Simulation summary

r²SCAN run on Mg→Al substitution (Mg in place of Al) at the Σ3 (111)[1-10] symmetric tilt GB in CsCl-structure RuAl, replacing Al at the most open boundary site, coverage of one solute atom per 0.62 nm² (remark: not checked against measurements) finished: segregation energy from a substitutional site in bulk RuAl (negative if bound) = -1.07 eV
r²SCAN run on P_Ru substitutional defect at the coincidence-site interface of RuAl(110) and TiN(111) with N termination of TiN, solute occupying the most compressed Ru site, one per 1.64 nm², surface cells matched 13:21, rotated by 11.3°, TiN strained 1.7% and -1.2% (remark: not checked against measurements; an idealized interface, with no sites tried inside the TiN) finished: segregation energy from a substitutional site in bulk RuAl (negative if bound) = -0.56 eV